Crystal	Space group	Case	Method	Remark	Result
nickel monoaluminide (NiAl)	Pm$\bar{3}$m	Cl trapped at a vacancy of Ni, Cl coordination: 8 Al + 6 Ni, vacancy E$_{f}$ included, Cl ref.: HCl with H$_{2}$ evolved, Ni ref.: pure element	r2SCAN+rVV10 on rescaled r2SCAN geometries	not checked against measurements	solution energy without ZPE correction 4.56 eV; solution energy including r2SCAN zero-point energy 4.53 eV
Ge(100)(2×1) with two H atoms per dimer (one on each Ge)	-	etch step (*Ge)2(*GeH)GeH + HF(g) + NH3(g) → (*Ge)2(*GeH)GeF + H2(g) + NH3(g) (HF replacing H, with NH3 as the proton's relay), 1.28 nm² supercell	HSE06-D3(BJ)//r2SCAN+rVV10	its k-points omit Γ, so the gap may be too wide	calculated electronic gap of the starting thin slab model, counting surface states 1.74 eV; E$_{HOMO}$ − E$_{vac}$ of the slab before reaction -5.11 eV; vacuum-aligned LUMO level of the starting slab -3.36 eV; calculated thin-slab bandgap (transition state, surface states included) 1.76 eV; calculated HOMO–LUMO gap of the thin slab after the step (including surface states, any gaseous product removed) 1.75 eV; E$_{HOMO}$ − E$_{vac}$ of the slab (after the step, any gaseous product desorbed) -5.42 eV
interstitial C defect in the near-interface region of a SiO$_{2}$/4H-SiC(1$\bar{1}$00) stack	-	0.1 Å into the amorphous SiO2 from interface 1, bonded to 1 C + 1 O + 1 Si at charge +2, bonded to 1 C + 3 Si at charge -2	HSE06 hybrid DFT	one site in one model; one charge is only metastable; this method missed its lab check	vertical transition level for charge -1 to -2 above the VBM of 4H-SiC 3.92 eV; E$_{relax}$ after vertical transition (-1 → -2) 0.49 eV; vertical transition level for charge -2 to -1 above the VBM of 4H-SiC 2.76 eV; E$_{relax}$ after vertical transition (-2 → -1) 0.67 eV; total mass-weighted displacement, -1/-2 1.4 amu^½ Å
α-In2Se3-type monolayer of Ga2S3 at the transition state of uniform reversal with its dipole like the polar form's	-	the polar form is taken with its fourfold metal below and sixfold above, in an applied vertical field D/ε0, positive upward, atoms held fixed	DFT-LDA	not checked against measurements	energy difference from the polar phase in an applied field of 2 V/nm 109.71 meV per 5-atom cell
gas-phase dissociative ionization e⁻ + HfBr(NMe2)2 → Hf(NMe2)2 + Br⁺ + 2 e⁻	-	-	ωB97M-V//ωB97X-D3(BJ)	not checked against measurements	thermochemical threshold at 0 K 16.10 eV
strained Si$_{0.5}$Ge$_{0.5}$(001)-(2×1):H, lattice-matched in plane to Si (strain −2.0%)	-	reaction PH3(g) + H* → PH2* + H2(g) (exchange with a surface group; the two bonds swap partners) at a surface Si atom, surface cell area 2.36 nm²	transition-state theory on ωB97M-V//r2SCAN+rVV10 with a CCSD(T) cluster correction	not checked against measurements; one random arrangement of the alloy	log10 of the number of barrier crossings per second per free site from the gas at 1 Torr, 400 °C -14.1; log10 of the number of barrier crossings per second per free site from the gas at 1 Torr, 600 °C -10.1; log10 of the number of barrier crossings per second per free site from the gas at 1 Torr, 800 °C -7.6; log10 of the number of barrier crossings per second per free site from the gas at 1 Torr, 1000 °C -5.8; lg(k/s⁻¹), adsorbed state → TS, at 400 °C -6.6; lg(k/s⁻¹), adsorbed state → TS, at 600 °C -2.4
amorphous SiO$_{2}$ surface with an OH density of 4.1 nm⁻²	-	reaction O-H* + RuO4 → O-RuO3(OH)* at a full inhibitor layer of HCOOH (bound by HCOOH + OH* → CHO2* + H2O; 4.1 per nm²), less one molecule per cell,, 1.45 nm² slab cell, gas phase at 10 Pa	transition-state theory on HSE06-D3(BJ)//r2SCAN+rVV10	not checked against measurements; one patch of a glass that a learned potential made; the slab has a lower form; with estimated vibrations	common logarithm of the forward reaction rate coefficient (per second, from the adsorbed state) at 250 °C -6.3
clean Pt(111)	-	one impact of a neutral 14.3 eV Xe atom, impact at 45° to the surface normal on a slab at 0 K, incoming line at perpendicular distances of 1.37 and 0.74 Å from two uppermost Pt atoms, depth positive below the highest host atom and negative above	r2SCAN molecular dynamics	one trajectory, not a mean	potential energy gain after 1.3 fs -0.06 eV; potential energy gain after 16.5 fs -0.10 eV; potential energy gain after 30.6 fs -0.11 eV; potential energy gain after 44.8 fs -0.01 eV; potential energy gain after 59 fs 0.37 eV; potential energy gain after 73.7 fs 2.73 eV